First-principles data

Q: What does r2SCAN+rVV10 and r2SCAN give for In2GaAlTe4 (C2)?
A: The wavenumber of the most intense infrared band is 316 cm-1, the integrated IR intensity (strongest peak) is 621 km/mol, the total IR intensity is 2235 km/mol and the highest polar longitudinal optical phonon frequency is 326 cm-1.

Q: What does DFT (r2SCAN) give for TiRhSn (Cm)?
A: The wavenumber of the most intense infrared band is 239 cm-1, the integrated IR intensity (strongest peak) is 324 km/mol, the total IR intensity is 1557 km/mol and the highest polar longitudinal optical phonon frequency is 280 cm-1.

Q: What does DFT (r2SCAN) give for Y3O4Cl (Cmcm)?
A: The wavenumber of the most intense infrared band is 390 cm-1, the integrated IR intensity (strongest peak) is 1689 km/mol, the total IR intensity is 5895 km/mol and the highest polar longitudinal optical phonon frequency is 647 cm-1.

Q: What does r2SCAN+rVV10 and HSE06 give for NaMnBi (P4/nmm)?
A: The wavenumber of the most intense infrared band is 156 cm-1, the integrated IR intensity (strongest peak) is 110 km/mol, the total IR intensity is 320 km/mol and the highest polar longitudinal optical phonon frequency is 198 cm-1.

Task: estimate the DFT (r2SCAN) result for Ca6PtO8 (Fm-3m).
Answer: wavenumber of the most intense infrared band 342 cm-1, integrated IR intensity (strongest peak) 5060 km/mol, total IR intensity 8886 km/mol and highest polar longitudinal optical phonon frequency 582 cm-1

Task: estimate the r2SCAN+rVV10 and r2SCAN result for KPrS2 (R-3m).
Answer: wavenumber of the most intense infrared band 174 cm-1, integrated IR intensity (strongest peak) 1236 km/mol, total IR intensity 1556 km/mol and highest polar longitudinal optical phonon frequency 295 cm-1

Task: estimate the r2SCAN and HSE06 result for KO3 (I4/mcm).
Answer: wavenumber of the most intense infrared band 887 cm-1, integrated IR intensity (strongest peak) 483 km/mol, total IR intensity 713 km/mol and highest polar longitudinal optical phonon frequency 1079 cm-1

Task: estimate the r2SCAN and HSE06 result for Ca2RuF8 (C2/m).
Answer: wavenumber of the most intense infrared band 650 cm-1, integrated IR intensity (strongest peak) 615 km/mol, total IR intensity 3429 km/mol and highest polar longitudinal optical phonon frequency 731 cm-1

Q: What does DFT (r2SCAN) give for PbFCl-type calcium hydride chloride?
A: The wavenumber of the most intense infrared band is 817 cm-1, the integrated IR intensity (strongest peak) is 1878 km/mol, the total IR intensity is 3050 km/mol and the highest polar longitudinal optical phonon frequency is 1155 cm-1.

Q: What does r2SCAN+U and HSE06 give for Ni2GeF8 (C2/m)?
A: The wavenumber of the most intense infrared band is 581 cm-1, the integrated IR intensity (strongest peak) is 535 km/mol, the total IR intensity is 2686 km/mol and the highest polar longitudinal optical phonon frequency is 697 cm-1.

Task: estimate the DFT (r2SCAN) result for rubidium chlorate (R3m).
Answer: wavenumber of the most intense infrared band 945 cm-1, integrated IR intensity (strongest peak) 1265 km/mol, total IR intensity 1561 km/mol and highest polar longitudinal optical phonon frequency 1021 cm-1

Q: What does r2SCAN+rVV10 and r2SCAN give for C12H6N4O2Zn (Pc)?
A: The wavenumber of the most intense infrared band is 1437 cm-1, the integrated IR intensity (strongest peak) is 653 km/mol, the total IR intensity is 4669 km/mol and the highest polar longitudinal optical phonon frequency is 3192 cm-1.